{"compound": "H at an interstitial site in amorphous InGaZnO4 formed by cooling at 270 K/ps", "system": "168-atom sample no. 3", "method": "HSE06 hybrid DFT", "remark": "a learned potential made the glass; the activation energy is too high, to judge by measurements", "activation energy for long-range migration out of the deepest trap site, charge +1 [eV]": 1.60}